Calculated properties

[r²SCAN+U] wilhelmkleinite (ZnFe₂(AsO₄)₂(OH)₂), (011) facet, terminated by O over half a plane of Zn and OH: surface energy = 0.72 J m-2
[r²SCAN] arsenopyrite (iron arsenic sulfide): minimum Fe–S interatomic distance = 2.17 Å, minimum As–S interatomic distance = 2.37 Å
[r²SCAN] Gd5Ru2 in C2/c, (110) surface, ending in Gd over Ru: work function Φ = 2.93 eV
[HSE] YBiO4 in P2/c, (010) surface, ending in 2 O over Y, from the bulk band edges: electron affinity χ = 6.51 eV
[r²SCAN] Na3SbO3 in I-43m, (310) surface, ending in Na (out of NaO) over Na (out of NaO), O (out of NaO), O (out of NaO), half a plane of Na2O2, Sb (out of NaSb), Na (out of NaO), O (out of NaO) and Sb, from the bulk band edges: valence band maximum below the vacuum level = 4.16 eV
[r²SCAN with HSE06 band edges] sinoite (disilicon dinitride oxide), boron substituting for nitrogen (remark: further charges may be stable): unpaired electron count at charge +4 = 0.00, unpaired electron count at charge +3 = 1, unpaired electron count at charge +2 = 0.00, unpaired electron count at charge +1 = 1, unpaired electron count at charge 0 = 0.00, unpaired electron count at charge -1 = 1
[r²SCAN+rVV10 with HSE06 band edges] HgCdTeSe in R3m, tellurium vacancy, in the growth that favours it most (remark: further charges may be stable): defect formation energy at the valence band maximum (q = +2) = 0.87 eV, defect formation energy at the valence band maximum (q = 0) = 1.03 eV
[r²SCAN+U+rVV10] Mn(CO3)(SO4) in P21/m: exfoliation energy (E_exf) = 32.7 meV/Å², per-atom exfoliation energy = 50 meV atom⁻¹, ionization potential of the 2D sheet = 9.35 eV, E_vac − E_CBM (monolayer) = 8.84 eV
[r²SCAN+U] PbFe2(AsO4)2(OH)2 in C2/m, (20-1) surface, ending in half a plane of PbFe2 over 2 O: local moment on the iron atoms nearest the surface = 3.70 Bohr magnetons
[HSE] Mo₀.₂₅Ge₀.₇₅O₂ in P4₂/mnm, configurationally random alloy: calculated electronic band gap = 1.52 eV
[r²SCAN+rVV10] Ga2Se3 in I41md, (101) surface, ending in half a plane of Ga over Se, from the bulk band edges: electron affinity χ = 3.73 eV
[r²SCAN] Y₄C₇ in P2₁/c, (010) facet, terminated by Y over Y and C: outward displacement of the outermost Y atoms relative to the slab centre = -0.18 Å